Computed values

DFT-r2SCAN gives Mn$_7$SnN$_2$ [P4/mmm, #123] a density of states at the Fermi energy of 0.47 per eV per atom.
DFT-r2SCAN gives Y$_8$CN$_3$S$_4$ [R$\bar{3}$m, #166] a density of states at the Fermi energy of 0.29 per eV per atom.
DFT-r2SCAN gives LaNi$_2$GeP [P4/nmm, #129] a density of states at the Fermi energy of 0.48 per eV per atom.
DFT-r2SCAN gives Ba$_2$Pd$_6$GaB [R$\bar{3}$m, #166] a density of states at the Fermi energy of 0.42 per eV per atom.
DFT-r2SCAN gives Ag2ZnAl3 [P4/mmm] a density of states at the Fermi energy of 0.29 per eV per atom.
DFT-r2SCAN gives Rh$_4$Zn$_2$GaSn [P4/mmm, #123] a density of states at the Fermi energy of 0.16 per eV per atom.
DFT-r2SCAN gives PdAg2Au4 [Cmmm] a density of states at the Fermi energy of 0.32 per eV per atom.
DFT-r2SCAN gives Sc$_2$RuPt [Fm$\bar{3}$m, #225] a density of states at the Fermi energy of 0.23 per eV per atom.
DFT-r2SCAN predicts that Ti3PdPtIn3 [P-6] has a density of states at the Fermi energy of 0.39 per eV per atom.
DFT-r2SCAN gives V$_3$WMo$_3$ [P2$_1$/m, #11] a density of states at the Fermi energy of 0.57 per eV per atom.
DFT-r2SCAN gives Y$_2$AlB$_2$ [Cmmm, #65] a density of states at the Fermi energy of 0.34 per eV per atom.
DFT-r2SCAN gives YAuGa [Imm2, #44] a density of states at the Fermi energy of 0.30 per eV per atom.